At the SCAN level, purple gold (AuAl2) (+3% shear strain between [001] and [110]) shows a DOS near E_F (about ±0.2 eV) of 0.292 states/eV per atom, an average Fermi velocity of 11.07 10⁵ m/s, a strain energy of 2.793 meV/atom and a shearing stress (τ) of 1.747 GPa. At the rev-vdW-DF2 level, trigonal CoTeBr (space group P3m1, trigonal) (remark: without LO-TO splitting) shows a maximum zone-center phonon frequency (no LO-TO splitting) of 264 1/cm.